Computed values

Q: What does HSE06 on r2SCAN geometries give for an In atom (bonded to 6 O; 3.16 Å from the defect) at interstitial H (charge -1; as H on metal; nearest metals In at 1.8 Å, Ga at 1.9 Å, Ga at 2.7 Å, Ga at 3.2 Å and In at 3.2 Å) in non-crystalline In–Ga–Zn oxide with [In]:[Ga]:[Zn] = 2:1:1 (remark: such values missed their lab check, which had only other elements; a learned potential made the glass; the structure isn't a minimum in HSE06; usually not the lowest form at this charge; includes a lasting rearrangement of the glass)?
A: The ¹¹⁵In NQCC (C_Q) is 82 MHz.

Q: What does PW6B95-D3(BJ)//ωB97X-D3(BJ) give for the reactant complex of the gas-phase abstraction Sc(Me-amd)3 + OH → Sc(CH3NC(CH2)NCH3)(Me-amd)2 + H2O (doublet; Me-amd: N,N'-dimethylacetamidinate) (remark: not checked against measurements)?
A: The H_rel (298 K, separated reactants as zero) is -146.4 kJ/mol.

Task: estimate the HSE06 hybrid DFT result for near-interfacial V_O defect with one N atom added, a-HfO2 on a-InGa3Zn2O8 (2.5 Å into the amorphous InGa3Zn2O8 from interface 1) (remark: one site in one model; its depth differs with its charge).
Answer: net spin magnetic moment in charge state +5 0.00 Bohr magnetons, distance from the N atom to its nearest bonded neighbor, O, in the +5 charge state 1.213 Å and intrinsic atomic orbital charge, N atom, q = +5 0.38 e

Q: What does RPBE give for Ir (fcc) sigma-3 (111)[1-10] symmetric tilt grain boundary containing Mg (one solute atom per 0.77 nm²) (remark: the same calculation in r2SCAN missed its lab check)?
A: The min E_seg vs. substitutional solute in bulk Ir (E_seg < 0: segregation favored) is -0.18 eV.

Q: What does r2SCAN+rVV10 give for one V atom on unsupported 1T-PtSe2 monolayer with one missing Pt atom (remark: not checked against measurements; the top is a crossing of two electronic states; a trap on the path costs more to leave; from below, a trap on the path costs more to leave; assumes that the spin changes freely; leaving the opening costs more)?
A: The ΔE‡ for downward passage through the sheet, relative to the landing site on the upper face is 0.12 eV and the through-sheet diffusion barrier from below, starting at the landing site is 1.65 eV.

Q: What does binary-encounter-Bethe (BEB) theory on G0W0 levels//ωB97X-D3(BJ) give for gaseous VOF3 (name: trifluorooxovanadium) (remark: not checked against measurements)?
A: The total ionization cross section at an incident electron energy of 200 eV is 7.33 Å², the total ionization cross section at an incident electron energy of 500 eV is 4.91 Å² and the total ionization cross section at an incident electron energy of 1000 eV is 3.14 Å².

Task: estimate the HISS result for a W(In)-O(i) pair in Ga1 In1 O4 Zn1 [P2/m] (with its cations ordered, on the In site with 6 O neighbours at a mean 2.19 Å, net spin 1 μB at charge +2 and 0 μB at charge +1, in a metastable form at charge +2) (remark: one charge is never the lowest (negative U); such values missed their lab check).
Answer: relaxation energy in charge state +2, from the equilibrium geometry of charge state +1 1.57 eV, dimensionless Huang–Rhys coupling constant S for the defect relaxing in charge state +2 from its charge +1 geometry 76, effective phonon energy at charge +2, +2/+1 configuration coordinate 18 meV, relaxation energy in charge state +1, from the equilibrium geometry of charge state +2 1.87 eV, dimensionless Huang–Rhys coupling constant S for the defect relaxing in charge state +1 from its charge +2 geometry 76 and effective phonon energy at charge +1, +2/+1 configuration coordinate 22 meV

Q: What does harmonic transition-state theory on rev-vdW-DF2 give for the surface reaction SiI3N(CH3)2* → N(CH3)2* + SiI3* on the Si termination of HfSi(210) indexed with b < c < a (remark: this method missed its lab check on barriers; it probably has a faster way to split; only an estimate, as no saddle converged)?
A: The base-10 logarithm of the reactive sticking coefficient at 300 °C is 0.0.